- Heusler Ni<sub>2</sub>MnSn (111), terminated by a half-occupied layer of Mn over Ni: DFT (r2SCAN) surface energy 1.67 J/m²
- monoclinic YSnF<sub>7</sub> [P2<sub>1</sub>/c], hydrogen in an interstitial position (H<sub>i</sub>), Δμ at the growth limit of lowest defect ΔH<sub>f</sub>: r2SCAN with HSE06 band edges formation energy with Fermi level in mid gap 0.44 eV
- Ca2Pt2Ag [Immm], (001) surface, ending in Ca over Pt2Ag: DFT (r2SCAN) tensile surface stress averaged over directions 1.7 N/m
- monazite-type SrSeO<sub>4</sub>, lithium atom occupying a strontium lattice site (Li<sub>Sr</sub>): r2SCAN with HSE06 band edges zero phonon line (electron capture at charge 0) 4.24 eV, relaxation energy (electron capture at charge 0) 1.50 eV, mean phonon energy (electron capture at charge 0) 58 meV, lower bound on the Huang Rhys factor (electron capture at charge 0) 25.7, classical barrier to nonradiative capture (electron capture at charge 0) 1.25 eV, emission peak if radiative (electron capture at charge 0) 2.74 eV
- monoclinic Ba(BF<sub>4</sub>)<sub>2</sub> (11-1) [C2/m], terminated by 2 F over F, from the bulk band edges: DFT (r2SCAN) electron affinity 0.54 eV
- B2 TiRe, dilute limit of Sn doping: DFT (r2SCAN) (remark: it replaces Re; with a chemical potential of -0.52 eV for the replaced atom) heat of solution from its element -0.66 eV
- orthorhombic Rb<sub>2</sub>AgNbS<sub>4</sub> [Fddd], nitrogen atom occupying a sulfur lattice site (N<sub>S</sub>): hybrid DFT (HSE06) (remark: further charges may be stable) transition level above valence band (0/-1) 0.89 eV, transition level below conduction band (0/-1) 2.24 eV
- tetragonal PrPS<sub>4</sub> (101) [I4<sub>1</sub>/acd], terminated by 3 S over 2 S, from the bulk band edges: DFT (r2SCAN) (remark: 4f levels left out) electron affinity 3.47 eV
- NH4AlF4 [P42/mbc], (100) surface, ending in F over H, from the bulk band edges: r2SCAN+rVV10 ionization potential 9.35 eV
- barium tetragermanate-type BaSi<sub>4</sub>O<sub>9</sub> [P321], arsenic atom occupying a silicon lattice site (As<sub>Si</sub>), Wyck. 1a, frac. coords. 0 0 0, most defect-favoring growth limit: r2SCAN with HSE06 band edges formation energy with Fermi level at valence band top (charge +1) -2.29 eV, formation energy with Fermi level at valence band top (charge 0) 1.86 eV, formation energy with Fermi level at valence band top (charge -1) 5.40 eV
- Sc2Hf3N4 [P-3m1], (10-13) surface, ending in HfN over ScN: DFT (r2SCAN) outer atoms move out from slab middle (N) 0.00 Å, outer atoms move out from slab middle (Hf) -0.08 Å
- L12 Fe<sub>3</sub>Ga [Pm-3m], neutral gallium monovacancy (V<sub>Ga</sub>), Ga-rich limit: DFT (r2SCAN) formation energy 2.67 eV